First-principles data

r2SCAN+rVV10 predicts that a surface Hf atom (bonded to 4 O and 2 F, and to Cl of the adsorbate; 1.1 Å below the adsorbate-free surface's top heavy atom) beside intact adsorbed ZrCl4 on fluorinated m-HfO2(001) with 7.6 bridging F/nm² (coverage 0.95 per nm²) (remark: one of several forms of this termination; the surface is metastable, as it has a lower form) has a shortest Hf–O bond of 1.99 angstrom, a d_max(Hf–O) of 2.24 angstrom, a shortest Hf–F bond of 2.08 angstrom, a d_max(Hf–F) of 2.17 angstrom and a distance from surface Hf to the bonded Cl atom of the adsorbate of 2.62 angstrom.